clean Ru(0001), surface Ru atom (bonded to 9 Ru, and to N and Hf of the adsorbate; 0.1 Å above the adsorbate-free surface's top heavy atom; one of 2 alike) beside the adsorbed product of the step Hf(NMe2)4 → Hf(NMe2)3* + NMe2*, surface coverage 0.99 nm⁻²; PBEsol ΔSCF on r²SCAN+rVV10 geometries (remark: its lab check passed, but had no case like this; the product may have lower forms); Ru 3d5/2 core-level binding energy (CLBE, Fermi-level reference, aligned to one measured peak) 279.83 eV; Ru 3d5/2 BE shift from the substrate signal -0.16 eV